amorphous SiO2 with 4.1 OH per nm², reaction O-H* + SiMe(NMe2)3 → O-SiMe(NMe2)2* + HNMe2 (first ligand exchange), 1.45 nm² cell by RPBE//r2SCAN+rVV10 (remark: r2SCAN+rVV10 missed its lab check on barriers; one patch of a glass that a learned potential made) -> barrier height ΔE‡ referenced to the adsorbed reactant state 1.05 eV, relative energy of the TS (separated reactants = 0) 1.16 eV, transition-state energy relative to the adsorbed products 1.82 eV, overall ΔE‡ including the desorption step (greatest rise from any state to any that follows it) 1.16 eV